At the PBEsol level, the band of the bend of OH bonded to Si (mixed with the C-C stretch of CH3 bonded to C; rock of CH3 bonded to C; 2 modes per cell) at the reacting site after the step O-SiMe3* + AlMe2(OiPr) → O-AlMe(OiPr)* + SiMe4 (earlier: SiMe3(NMe2) binds at O-H and loses NMe2 as HNMe2) on OH-terminated α-cristobalite SiO<sub>2</sub>(101) with 4.9 single Si-OH groups per nm² (1.6 nm² cell) (remark: not checked against measurements; the product may have lower forms) shows an infrared band strength per cell for out-of-plane polarisation of 29 km/mol.